Calculations on the reactant complex of the gas-phase ligand exchange TiHCpCl2 + BH3 → TiH2CpCl + BH2Cl (singlet) with ωB97X-D3(BJ) yield a H-B MBO (additional reactant–reactant bond) of 0.63 and an overall charge on the first reactant's atoms by Hirshfeld (stockholder) partitioning of 0.15 e.